DFT results

AlGaSTe2 in Cc by optB88-vdW (remark: doubtful: it includes the strain energy of another functional's geometry) -> formation energy referenced to the Imm2 phases of Ga2STe2 and Al2STe2 2.365 meV per atom